Relaxed structures from a DFT study of interstitial H in amorphous In-Ga-Sn-Zn oxide (In:Ga:Sn:Zn = 2:1:1:2)

They can include metastable forms and reference structures, such as a clean host or a free molecule. Learned potentials proposed many of the starting structures, and made any amorphous part.

A periodic cell (Ga10HIn20O85Sn10Zn20, charge +1), relaxed in r2SCAN:
146
Lattice="12.0614 0 0 0 12.0614 0 0 0 12.0614" pbc="T T T"
O 0.044 0.119 0.002
O 10.265 9.559 0.048
In 5.412 1.621 0.16
O 7.24 2.65 0.182
O 1.979 2.838 0.158
O 0.542 8.146 0.223
Sn 0.205 10.2 0.227
O 2.56 5.665 0.453
O 3.842 7.881 0.459
O 3.552 0.559 0.56
Ga 2.094 7.397 0.835
O 11.279 3.085 0.979
O 6.632 7.96 1.002
In 1 4.483 1.062
Zn 6.519 10.239 1.149
O 6.514 5.022 1.164
Zn 11.517 1.17 1.485
O 6.221 0.252 1.634
O 9.706 7.411 1.735
Zn 8.296 0.249 1.813
Sn 2.786 2.029 1.848
O 4.635 2.863 1.771
Zn 9.413 9.367 1.826
Zn 3.952 10.994 1.792
Ga 4.975 7.973 1.888
In 7.814 6.433 1.959
Zn 7.42 3.351 2.085
O 12.031 9.933 2.229
Ga 10.484 4.104 2.274
Zn 4.99 4.626 2.393
O 7.915 10.362 2.426
O 1.138 1.009 2.504
O 8.817 4.651 2.485
O 11.703 5.486 2.536
O 1.922 7.449 2.648
O 10.127 0.474 2.796
O 2.009 3.686 2.777
O 5.037 9.539 2.837
O 4.542 6.552 3.058
O 3.696 0.654 3.186
O 7.806 1.742 3.232
O 2.533 10.381 3.194
Ga 1.272 9.043 3.362
In 10.725 7.142 3.541
Zn 10.894 10.915 3.5
In 5.795 0.771 3.615
O 10.761 3.082 3.81
H 0.753 5.758 3.807
O 7.366 7.282 3.829
O 9.695 9.317 3.931
O 6.17 4.515 4.044
Sn 1.928 0.03 4.094
Ga 9.491 1.678 4.151
Ga 2.843 6.643 4.182
In 7.431 9.412 4.376
In 0.793 3.465 4.45
O 0.035 8.329 4.548
O 1.285 5.629 4.627
Sn 5.8 6.356 4.831
O 5.98 11.071 4.947
O 0.247 11.235 4.854
O 2.631 8.353 4.968
In 4.183 9.791 4.999
O 1.713 1.762 5.125
O 5.219 1.927 5.243
O 10.044 6.113 5.24
Zn 9.879 4.189 5.324
O 3.917 5.75 5.454
O 8.566 2.85 5.625
O 5.716 8.28 5.59
O 10.328 1.036 5.726
Zn 10.447 9.148 5.701
O 3.022 11.553 5.779
In 6.53 3.412 5.856
O 11.721 3.929 6.178
In 3.418 1.81 6.299
Zn 1.199 8.287 6.276
O 8.41 8.829 6.32
Zn 8.517 6.829 6.449
Ga 11.652 12.007 6.392
O 6.909 5.598 6.456
O 8.196 11.707 6.5
Zn 6.175 12.046 6.752
In 11.504 5.946 6.983
O 11.357 8.033 7.046
O 10.688 10.579 7.116
Sn 8.941 1.357 7.253
O 2.182 3.226 7.343
O 3.927 9.403 7.309
In 3.16 5.092 7.394
O 6.991 1.824 7.484
O 1.612 6.609 7.529
O 5.044 3.897 7.577
Ga 8.5 10.251 7.582
O 4.47 0.713 7.749
O 0.417 0.858 7.734
In 5.75 8.521 7.775
Sn 0.163 2.904 7.934
O 9.495 5.867 7.886
In 2.944 11.194 7.919
O 1.371 9.647 7.962
O 10.127 2.674 8.129
O 4.518 6.589 8.184
O 6.644 10.468 8.23
Zn 2.871 8.07 8.31
Sn 6.199 5.491 8.472
O 7.253 7.262 8.641
Sn 11.521 9.359 8.604
O 11.843 4.783 8.69
In 5.521 2.221 8.943
Zn 9.245 4.258 8.929
O 9.372 9.399 9.045
Zn 9.296 7.279 9.206
O 9.058 0.281 9.262
O 7.201 3.968 9.306
O 2.57 4.627 9.739
In 0.911 6.134 9.803
O 11.367 7.653 9.759
O 3.877 10.91 9.794
O 2.228 0.897 9.878
O 0.372 2.585 9.969
O 5.359 8.752 9.962
Zn 0.254 0.594 10.107
O 11.514 10.744 10.084
O 2.567 7.486 10.152
Sn 5.911 10.765 10.188
O 6.341 0.705 10.389
Ga 2.437 2.783 10.42
O 4.368 2.705 10.598
O 5.844 5.846 10.589
Sn 9.424 10.8 10.669
In 8.436 1.69 10.778
O 9.319 3.582 10.755
In 3.83 5.898 10.883
In 6.92 7.773 10.95
Zn 3.63 9.111 10.999
Zn 11.182 3.624 11.052
O 8.787 6.822 11.07
O 7.588 9.992 11.105
Ga 2.894 11.822 11.122
Zn 7.14 4.442 11.369
O 11.875 5.45 11.55
O 2.148 10.28 11.798
In 10.708 7.245 11.866
O 9.121 0.196 12.058
O 5.015 10.45 12.059

A periodic cell (Ga10HIn20O85Sn10Zn20, charge +1), relaxed in HSE06:
146
Lattice="12.0614 0 0 0 12.0614 0 0 0 12.0614" pbc="T T T"
O 0.004 0.108 0.004
O 10.264 9.563 0.046
In 5.405 1.6 0.162
O 7.217 2.639 0.158
O 1.985 2.842 0.162
O 0.529 8.158 0.223
Sn 0.196 10.204 0.224
O 2.532 5.679 0.436
O 3.83 7.877 0.459
O 3.547 0.559 0.557
Ga 2.08 7.406 0.83
O 11.293 3.097 0.995
O 6.625 7.934 1.003
In 1.002 4.481 1.057
O 6.523 5.012 1.184
Zn 6.475 10.241 1.194
Zn 11.535 1.176 1.5
O 6.22 0.252 1.647
O 9.709 7.397 1.748
Zn 8.302 0.225 1.823
Sn 2.787 2.029 1.845
O 4.622 2.858 1.757
Zn 9.407 9.348 1.825
Zn 3.918 11.002 1.797
Ga 4.968 7.957 1.883
Zn 7.459 3.328 2.046
In 7.814 6.424 1.973
O 12.038 9.943 2.219
Ga 10.505 4.111 2.293
Zn 5.014 4.604 2.418
O 7.908 10.34 2.435
O 1.164 0.993 2.501
O 8.831 4.643 2.453
O 11.713 5.495 2.541
O 1.936 7.474 2.641
O 10.129 0.479 2.8
O 1.986 3.667 2.764
O 5.016 9.537 2.806
O 4.544 6.554 3.068
O 3.706 0.658 3.183
O 7.809 1.737 3.23
O 2.527 10.394 3.208
Ga 1.272 9.055 3.352
In 10.737 7.138 3.548
Zn 10.911 10.923 3.502
In 5.796 0.762 3.621
O 10.772 3.085 3.825
H 0.78 5.75 3.774
O 7.349 7.278 3.829
O 9.703 9.322 3.933
Sn 1.947 0.042 4.102
Ga 9.489 1.683 4.149
O 6.151 4.523 4.08
Ga 2.853 6.661 4.178
In 7.448 9.399 4.383
In 0.813 3.476 4.459
O 0.04 8.335 4.536
O 1.313 5.625 4.59
Sn 5.793 6.362 4.843
O 5.99 11.056 4.934
O 0.259 11.276 4.851
O 2.64 8.365 4.96
In 4.195 9.785 4.991
O 1.766 1.785 5.101
O 10.052 6.113 5.243
O 5.243 1.907 5.261
Zn 9.902 4.175 5.352
O 3.919 5.775 5.464
O 8.559 2.853 5.627
O 5.722 8.28 5.594
O 10.296 1.019 5.723
Zn 10.446 9.152 5.709
O 3.039 11.547 5.777
In 6.532 3.413 5.865
O 11.752 3.951 6.181
In 3.432 1.82 6.307
Zn 1.199 8.283 6.265
O 8.415 8.831 6.318
Ga 11.646 12.022 6.389
O 6.897 5.605 6.465
Zn 8.516 6.818 6.452
O 8.189 11.711 6.536
Zn 6.177 12.053 6.747
In 11.493 5.956 7.004
O 11.364 8.034 7.048
O 10.716 10.581 7.112
Sn 8.939 1.361 7.257
O 2.193 3.238 7.332
O 3.929 9.381 7.305
In 3.161 5.097 7.386
O 7.002 1.84 7.504
O 1.614 6.606 7.516
O 5.051 3.896 7.579
Ga 8.479 10.242 7.591
O 4.465 0.715 7.745
O 0.415 0.896 7.703
In 5.739 8.511 7.785
Sn 0.171 2.919 7.934
O 9.495 5.87 7.899
In 2.974 11.164 7.9
O 1.377 9.649 7.964
O 10.132 2.687 8.086
O 4.512 6.577 8.19
O 6.63 10.45 8.232
Zn 2.852 8.059 8.312
Sn 6.188 5.496 8.473
O 7.233 7.258 8.642
Sn 11.53 9.365 8.599
O 11.857 4.791 8.686
In 5.516 2.214 8.942
Zn 9.227 4.24 8.93
O 9.383 9.409 9.031
Zn 9.294 7.295 9.207
O 9.063 0.283 9.268
O 7.186 3.997 9.32
O 2.568 4.626 9.75
In 0.905 6.129 9.814
O 11.38 7.664 9.753
O 3.883 10.912 9.782
O 2.222 0.904 9.901
O 0.375 2.593 9.958
O 5.358 8.751 9.968
Zn 0.255 0.603 10.127
O 11.505 10.738 10.08
O 2.55 7.481 10.155
Sn 5.915 10.756 10.189
O 6.33 0.691 10.385
Ga 2.442 2.782 10.428
O 4.375 2.684 10.593
O 5.813 5.859 10.593
O 9.332 3.521 10.731
Sn 9.424 10.793 10.663
In 8.424 1.666 10.783
In 3.808 5.913 10.876
In 6.915 7.777 10.957
Zn 3.635 9.118 11.011
Zn 11.181 3.619 11.062
O 8.792 6.865 11.067
O 7.592 9.98 11.069
Ga 2.906 11.816 11.113
Zn 7.048 4.426 11.369
O 11.864 5.458 11.552
O 2.133 10.291 11.792
In 10.706 7.256 11.862
O 9.091 0.172 12.05
O 5.017 10.461 12.044

A periodic cell (Ga10HIn20O85Sn10Zn20, charge +1), relaxed in r2SCAN:
146
Lattice="12.0614 0 0 0 12.0614 0 0 0 12.0614" pbc="T T T"
O 5.145 10.49 0.028
O 2.031 2.831 0.131
O 10.26 9.514 0.056
In 5.439 1.658 0.157
O 7.274 2.663 0.168
Sn 0.193 10.158 0.169
O 0.545 8.108 0.253
O 3.575 0.579 0.521
O 11.254 2.933 0.842
O 2.828 5.589 0.751
Ga 2.129 7.318 0.794
Zn 6.768 10.016 0.909
In 1.076 4.44 1.023
O 6.597 7.904 0.982
O 3.604 8.349 0.968
O 6.553 5.075 1.185
Zn 11.552 1.078 1.423
O 6.157 0.276 1.686
O 4.638 2.928 1.719
Zn 8.276 0.206 1.786
Zn 4.336 11.137 1.807
Sn 2.819 2.025 1.862
O 9.9 7.352 1.914
Ga 5.025 7.997 2.022
Zn 9.644 9.3 2.038
Zn 7.355 3.379 2.084
Ga 10.425 3.881 2.142
In 7.918 6.449 2.053
O 12.021 10.003 2.211
O 8.007 10.317 2.247
Zn 4.925 4.722 2.347
O 11.723 5.157 2.338
O 1.18 0.966 2.457
O 8.831 4.591 2.456
O 10.115 0.516 2.731
O 1.614 7.341 2.679
O 2.057 3.68 2.804
O 5.262 9.572 2.951
O 4.445 6.588 3.095
O 3.739 0.678 3.195
O 7.798 1.754 3.223
O 2.617 10.395 3.201
Ga 1.307 9.109 3.27
In 11.31 6.718 3.522
Zn 10.899 11.034 3.565
In 5.834 0.858 3.667
O 10.739 3.052 3.782
O 7.249 7.336 3.835
O 6.089 4.55 4.049
Sn 1.955 0.067 4.103
Ga 9.484 1.672 4.131
O 9.537 9.7 4.088
In 7.338 9.52 4.249
Ga 2.528 6.611 4.279
In 0.763 3.602 4.427
O 11.934 8.528 4.4
O 0.911 5.784 4.848
Sn 5.648 6.38 4.817
In 4.135 9.847 4.823
O 0.275 11.296 4.862
O 2.494 8.393 4.979
O 5.954 11.139 4.964
O 1.736 1.83 5.075
O 10.063 6.116 5.138
O 5.194 1.979 5.276
Zn 9.85 4.201 5.274
H 0.226 8.288 5.276
O 3.735 5.735 5.432
O 5.506 8.309 5.546
O 8.533 2.877 5.626
O 10.275 1.008 5.712
Zn 10.218 9.082 5.717
O 3.05 11.507 5.796
In 6.509 3.467 5.862
O 11.636 3.855 6.164
In 3.384 1.867 6.315
Zn 8.535 6.794 6.301
O 6.839 5.672 6.435
O 8.182 8.807 6.366
Ga 11.602 11.976 6.404
O 8.119 11.738 6.518
Zn 6.126 0.057 6.74
In 11.637 5.976 6.857
O 11.396 8.065 6.901
Zn 2.069 8.408 6.888
O 10.569 10.577 7.098
Sn 8.897 1.381 7.233
O 2.126 3.243 7.35
In 3.119 5.104 7.416
O 6.951 1.858 7.477
O 5.002 3.916 7.587
In 5.865 8.54 7.606
O 3.819 9.227 7.598
Ga 8.487 10.286 7.574
O 1.666 6.655 7.717
O 4.434 0.763 7.762
O 0.313 0.87 7.751
O 9.499 5.927 7.803
Sn 0.094 2.921 7.911
O 1.279 9.898 7.946
In 2.975 11.198 7.972
O 4.569 6.577 8.099
O 10.069 2.661 8.174
O 6.586 10.46 8.229
Sn 6.206 5.487 8.475
Sn 11.495 9.34 8.514
O 11.826 4.822 8.632
O 7.201 7.279 8.731
Zn 9.267 4.321 8.859
In 5.516 2.27 8.959
O 9.337 9.363 9.014
Zn 3.555 7.939 9.1
O 9.009 0.252 9.246
O 7.236 3.968 9.235
Zn 9.298 7.271 9.186
O 2.464 4.527 9.732
O 11.381 7.67 9.73
O 2.203 0.899 9.815
In 0.943 6.171 9.773
O 3.932 11.026 9.841
O 0.305 2.559 9.947
Zn 0.186 0.534 9.972
O 5.246 8.726 10.048
O 11.448 10.714 10.032
Sn 5.905 10.791 10.157
Ga 2.291 2.719 10.349
O 6.314 0.754 10.381
O 4.36 2.897 10.631
O 5.822 5.747 10.593
O 2.697 7.166 10.607
In 8.47 1.704 10.75
O 9.285 3.663 10.737
Sn 9.421 10.753 10.65
In 6.862 7.667 10.921
Zn 11.166 3.662 11.022
O 7.569 9.922 11.023
In 3.9 5.199 11.079
O 8.791 6.779 11.091
Ga 2.821 11.858 11.121
Zn 3.741 9.208 11.341
Zn 7.349 4.491 11.378
O 11.961 5.448 11.534
O 2.075 10.256 11.564
In 10.713 7.229 11.898
O 0.107 0.08 11.981
O 9.086 0.164 12.013

A periodic cell (Ga10HIn20O85Sn10Zn20, charge +1), relaxed in HSE06:
146
Lattice="12.0614 0 0 0 12.0614 0 0 0 12.0614" pbc="T T T"
O 10.271 9.518 0.047
O 5.164 10.498 0.023
O 7.254 2.649 0.149
O 2.025 2.823 0.143
In 5.423 1.662 0.151
Sn 0.192 10.157 0.181
O 0.542 8.115 0.26
O 3.579 0.585 0.517
O 2.785 5.591 0.727
Ga 2.116 7.321 0.819
O 11.264 2.948 0.858
O 3.626 8.3 0.942
Zn 6.795 9.976 0.876
In 1.064 4.431 1.016
O 6.602 7.887 0.97
O 6.576 5.066 1.19
Zn 11.572 1.088 1.43
O 6.157 0.3 1.693
O 4.622 2.927 1.714
Zn 8.278 0.191 1.791
Zn 4.383 11.162 1.801
Sn 2.818 2.023 1.864
O 9.89 7.346 1.914
Zn 7.397 3.357 2.049
Ga 5.034 7.987 2.019
Zn 9.654 9.294 2.04
In 7.919 6.44 2.062
Ga 10.447 3.897 2.16
O 12.018 9.999 2.214
O 8.002 10.303 2.239
O 11.721 5.194 2.311
O 8.843 4.589 2.443
Zn 4.962 4.706 2.365
O 1.203 0.948 2.46
O 10.119 0.527 2.732
O 1.633 7.362 2.691
O 2.023 3.66 2.795
O 5.252 9.565 2.94
O 4.464 6.584 3.094
O 3.749 0.678 3.192
O 7.803 1.753 3.228
O 2.607 10.393 3.224
Ga 1.298 9.114 3.29
In 11.297 6.706 3.539
Zn 10.911 11.048 3.57
In 5.839 0.861 3.669
O 10.752 3.061 3.795
O 7.229 7.343 3.821
Sn 1.977 0.066 4.108
Ga 9.487 1.679 4.125
O 6.075 4.557 4.084
O 9.534 9.718 4.083
In 7.345 9.521 4.23
Ga 2.517 6.623 4.289
In 0.785 3.597 4.444
O 11.924 8.511 4.398
O 0.91 5.776 4.833
Sn 5.641 6.388 4.819
In 4.14 9.841 4.801
O 5.973 11.131 4.941
O 0.286 11.33 4.865
O 2.495 8.397 4.986
O 1.783 1.834 5.061
O 10.068 6.106 5.155
O 5.219 1.955 5.299
Zn 9.872 4.181 5.306
H 0.167 8.289 5.296
O 3.732 5.752 5.431
O 8.522 2.881 5.637
O 5.503 8.308 5.551
O 10.246 0.999 5.708
Zn 10.204 9.109 5.726
O 3.07 11.487 5.791
In 6.508 3.471 5.872
O 11.665 3.859 6.17
In 3.396 1.874 6.323
Zn 8.53 6.788 6.324
O 6.825 5.683 6.44
O 8.198 8.812 6.362
Ga 11.595 11.996 6.402
O 8.112 11.746 6.556
Zn 6.125 0.076 6.721
In 11.634 5.985 6.865
O 11.417 8.075 6.891
Zn 2.058 8.402 6.89
O 10.587 10.585 7.097
Sn 8.891 1.389 7.236
O 2.134 3.253 7.334
In 3.116 5.105 7.404
O 6.957 1.873 7.501
O 5.008 3.912 7.584
In 5.854 8.535 7.602
O 3.821 9.207 7.607
Ga 8.468 10.28 7.585
O 0.31 0.9 7.731
O 1.661 6.638 7.708
O 4.425 0.76 7.757
O 9.501 5.935 7.82
Sn 0.101 2.931 7.918
O 1.291 9.899 7.958
In 3.002 11.167 7.957
O 10.072 2.669 8.14
O 4.554 6.557 8.104
O 6.574 10.438 8.234
Sn 6.191 5.491 8.471
Sn 11.506 9.352 8.506
O 11.831 4.826 8.62
O 7.173 7.28 8.723
Zn 9.253 4.307 8.858
In 5.501 2.261 8.958
O 9.346 9.375 9.005
Zn 3.567 7.93 9.108
O 7.227 4.003 9.243
Zn 9.311 7.29 9.19
O 9.013 0.256 9.256
O 2.456 4.517 9.739
O 11.398 7.689 9.718
O 2.196 0.903 9.838
In 0.932 6.168 9.767
O 3.935 11.024 9.836
O 0.305 2.565 9.941
Zn 0.19 0.538 9.98
O 11.441 10.717 10.019
O 5.242 8.725 10.066
Sn 5.905 10.785 10.156
O 6.301 0.742 10.376
Ga 2.298 2.717 10.366
O 4.359 2.881 10.618
O 5.791 5.752 10.593
O 2.673 7.159 10.585
Sn 9.431 10.752 10.644
O 9.278 3.616 10.724
In 8.453 1.678 10.753
In 6.857 7.656 10.91
Zn 11.155 3.656 11.028
O 7.575 9.92 10.998
In 3.86 5.254 11.059
O 8.8 6.814 11.078
Ga 2.831 11.857 11.12
Zn 7.306 4.469 11.362
Zn 3.746 9.226 11.362
O 11.946 5.453 11.523
O 2.072 10.27 11.587
In 10.716 7.235 11.898
O 0.068 0.061 11.985
O 9.062 0.144 12.005

A periodic cell (Ga10HIn20O85Sn10Zn20, charge +1), relaxed in r2SCAN:
146
Lattice="12.0614 0 0 0 12.0614 0 0 0 12.0614" pbc="T T T"
O 5.128 10.418 0.015
In 5.428 1.655 0.135
O 2.04 2.782 0.128
O 10.247 9.525 0.062
O 7.251 2.67 0.177
Sn 0.165 10.201 0.152
O 0.53 8.154 0.331
O 3.597 0.56 0.537
O 2.606 5.686 0.558
O 3.8 7.977 0.59
O 11.268 2.986 0.86
Ga 2.09 7.408 0.928
Zn 6.775 10.025 0.929
In 1.044 4.403 0.962
O 6.636 7.926 1.009
O 6.573 5.091 1.187
Zn 11.546 1.128 1.45
O 6.174 0.267 1.673
Zn 8.261 0.212 1.816
O 4.675 2.868 1.787
Zn 4.409 11.14 1.771
Sn 2.828 2.013 1.86
In 7.943 6.477 2.043
O 9.919 7.39 1.972
Ga 5.001 7.996 1.962
Zn 7.389 3.39 2.081
Ga 10.457 3.977 2.15
Zn 9.654 9.337 2.058
O 11.906 10.103 2.198
O 11.735 5.288 2.277
O 7.98 10.317 2.318
Zn 4.997 4.674 2.354
O 1.18 0.97 2.477
O 8.841 4.62 2.475
O 10.089 0.599 2.739
O 2.071 3.705 2.748
O 1.76 7.517 2.753
O 5.06 9.56 2.917
O 4.432 6.556 3.071
O 3.729 0.589 3.178
O 7.773 1.78 3.235
Ga 1.08 9.211 3.258
O 2.5 10.293 3.509
In 11.373 6.758 3.623
Zn 10.833 11.146 3.619
In 5.816 0.875 3.652
O 10.767 3.108 3.779
O 7.252 7.366 3.818
O 6.163 4.566 4.032
Sn 1.945 0.092 4.14
Ga 9.462 1.747 4.143
O 9.608 9.712 4.091
Ga 2.643 6.468 4.161
In 7.416 9.504 4.333
In 0.793 3.604 4.398
O 0.044 8.479 4.592
O 1.019 5.725 4.737
Sn 5.712 6.382 4.82
O 0.248 11.337 4.88
In 4.171 9.902 4.954
O 5.984 11.13 4.96
O 1.779 1.89 5.065
O 5.188 2.014 5.248
O 10.099 6.122 5.206
Zn 9.877 4.212 5.286
O 2.794 8.112 5.263
O 3.817 5.654 5.429
O 8.561 2.888 5.615
O 5.565 8.275 5.619
O 10.275 1.02 5.708
Zn 10.374 9.063 5.677
O 3.023 11.643 5.849
In 6.527 3.468 5.855
H 3.408 7.772 5.935
O 11.692 3.859 6.178
In 3.418 1.854 6.338
Zn 1.118 8.37 6.333
O 8.311 8.796 6.329
O 6.865 5.641 6.447
Zn 8.523 6.816 6.413
Ga 11.586 11.995 6.426
O 8.164 11.707 6.538
Zn 6.165 12.052 6.792
In 11.542 5.911 6.933
O 11.305 8.004 7.049
O 10.641 10.553 7.124
Sn 8.923 1.358 7.256
O 2.177 3.199 7.447
In 3.117 5.092 7.432
O 3.886 9.435 7.362
O 6.99 1.864 7.464
O 5.017 3.918 7.588
O 1.608 6.654 7.611
Ga 8.497 10.225 7.569
O 4.498 0.737 7.775
O 0.358 0.848 7.758
In 5.736 8.527 7.781
Sn 0.138 2.899 7.927
O 9.49 5.876 7.863
O 1.323 9.661 7.965
In 2.935 11.247 7.981
O 4.495 6.619 8.143
O 10.103 2.659 8.158
O 6.629 10.459 8.237
Zn 2.851 8.127 8.426
Sn 6.161 5.503 8.474
Sn 11.469 9.335 8.608
O 11.835 4.785 8.671
O 7.236 7.25 8.701
In 5.551 2.249 8.947
Zn 9.208 4.262 8.888
O 9.346 9.372 9.049
O 9.067 0.275 9.275
O 7.189 3.99 9.292
Zn 9.308 7.229 9.253
O 2.217 0.858 9.823
O 2.548 4.641 9.769
In 0.887 6.163 9.783
O 11.345 7.665 9.808
O 3.884 10.927 9.848
Zn 0.227 0.591 10.048
O 0.385 2.588 9.958
O 5.332 8.742 9.979
O 11.492 10.723 10.084
O 2.563 7.485 10.237
Sn 5.905 10.769 10.175
O 6.36 0.709 10.39
Ga 2.432 2.764 10.362
O 4.357 2.704 10.573
O 5.802 5.815 10.598
O 9.29 3.618 10.741
Sn 9.413 10.774 10.675
In 8.46 1.691 10.789
In 3.8 5.872 10.933
In 6.892 7.707 10.936
Zn 11.166 3.649 10.986
O 8.787 6.784 11.147
Zn 3.652 9.124 11.076
O 7.588 9.94 11.065
Ga 2.842 11.834 11.145
Zn 7.23 4.487 11.388
O 11.894 5.45 11.51
O 2.105 10.267 11.743
O 0.077 0.126 12.006
In 10.709 7.22 11.975
O 9.094 0.168 12.056

A periodic cell (Ga10HIn20O85Sn10Zn20, charge +1), relaxed in HSE06:
146
Lattice="12.0614 0 0 0 12.0614 0 0 0 12.0614" pbc="T T T"
O 5.137 10.426 0.005
In 5.417 1.642 0.134
O 2.043 2.79 0.137
O 10.254 9.534 0.054
Sn 0.158 10.205 0.147
O 7.228 2.66 0.156
O 0.52 8.167 0.332
O 3.593 0.56 0.532
O 2.586 5.698 0.541
O 3.787 7.981 0.596
O 11.287 3.001 0.882
Ga 2.077 7.415 0.923
Zn 6.784 9.995 0.912
In 1.048 4.408 0.968
O 6.625 7.905 1.004
O 6.58 5.082 1.204
Zn 11.566 1.138 1.457
O 6.172 0.275 1.681
Zn 8.265 0.193 1.823
O 4.66 2.864 1.775
Zn 4.425 11.148 1.764
Sn 2.827 2.009 1.857
Zn 7.424 3.367 2.046
O 9.906 7.38 1.97
Ga 4.994 7.987 1.96
In 7.938 6.469 2.058
Zn 9.664 9.328 2.06
Ga 10.48 3.99 2.171
O 11.912 10.106 2.189
O 11.739 5.313 2.269
O 7.975 10.298 2.312
O 8.851 4.614 2.446
Zn 5.018 4.655 2.379
O 1.203 0.954 2.478
O 10.092 0.612 2.741
O 2.051 3.682 2.741
O 1.776 7.54 2.748
O 5.045 9.554 2.903
O 4.434 6.559 3.082
O 3.737 0.594 3.178
O 7.773 1.775 3.235
Ga 1.08 9.217 3.252
O 2.493 10.299 3.525
In 11.383 6.743 3.644
Zn 10.853 11.162 3.614
In 5.818 0.873 3.652
O 10.78 3.116 3.796
O 7.234 7.372 3.816
Sn 1.964 0.095 4.143
Ga 9.46 1.754 4.142
O 6.144 4.578 4.066
O 9.613 9.735 4.086
Ga 2.655 6.49 4.157
In 7.439 9.503 4.325
In 0.818 3.606 4.414
O 0.039 8.476 4.577
O 1.045 5.72 4.701
Sn 5.705 6.39 4.833
In 4.187 9.899 4.923
O 6.002 11.116 4.942
O 0.259 11.374 4.88
O 1.819 1.895 5.051
O 10.113 6.111 5.22
O 5.213 1.992 5.266
Zn 9.906 4.189 5.322
O 2.796 8.129 5.258
O 3.82 5.682 5.44
O 8.552 2.89 5.615
O 5.556 8.271 5.632
O 10.246 1.007 5.706
Zn 10.378 9.085 5.677
O 3.044 11.632 5.846
In 6.528 3.47 5.861
H 3.41 7.797 5.929
O 11.726 3.882 6.189
In 3.43 1.856 6.339
Zn 1.114 8.365 6.325
O 8.327 8.799 6.316
Zn 8.517 6.811 6.425
Ga 11.582 12.012 6.424
O 6.854 5.646 6.455
O 8.158 11.711 6.575
Zn 6.167 12.059 6.781
In 11.517 5.922 6.967
O 11.309 8.009 7.049
O 10.665 10.557 7.119
Sn 8.921 1.36 7.261
O 2.183 3.211 7.424
In 3.115 5.094 7.423
O 3.876 9.402 7.375
O 7.002 1.879 7.484
O 5.025 3.915 7.59
O 1.601 6.641 7.606
Ga 8.474 10.211 7.574
O 0.348 0.88 7.741
O 4.495 0.737 7.767
In 5.712 8.513 7.796
Sn 0.147 2.912 7.933
O 9.482 5.879 7.882
O 1.323 9.661 7.966
In 2.969 11.214 7.962
O 10.106 2.672 8.115
O 4.486 6.597 8.16
O 6.614 10.435 8.239
Zn 2.818 8.114 8.432
Sn 6.152 5.501 8.473
Sn 11.474 9.343 8.601
O 11.836 4.788 8.676
O 7.21 7.246 8.699
In 5.543 2.239 8.944
Zn 9.194 4.245 8.896
O 9.352 9.385 9.038
O 9.071 0.279 9.285
O 7.174 4.014 9.309
Zn 9.313 7.248 9.257
O 2.215 0.866 9.838
O 2.542 4.633 9.776
In 0.878 6.156 9.793
O 11.359 7.677 9.797
O 3.894 10.933 9.836
O 0.388 2.595 9.951
O 5.334 8.742 9.991
Zn 0.23 0.596 10.052
O 11.482 10.718 10.076
O 2.546 7.475 10.242
Sn 5.909 10.761 10.173
O 6.35 0.696 10.384
Ga 2.434 2.761 10.376
O 4.362 2.687 10.566
O 5.773 5.824 10.603
O 9.3 3.561 10.725
Sn 9.416 10.773 10.67
In 8.446 1.67 10.793
In 3.777 5.878 10.919
In 6.886 7.698 10.933
Zn 11.166 3.642 11.002
O 7.592 9.936 11.045
O 8.794 6.825 11.138
Zn 3.657 9.131 11.09
Ga 2.853 11.832 11.135
Zn 7.149 4.47 11.386
O 11.886 5.457 11.514
O 2.089 10.277 11.72
O 0.04 0.115 12.004
O 9.066 0.149 12.047
In 10.707 7.228 11.977
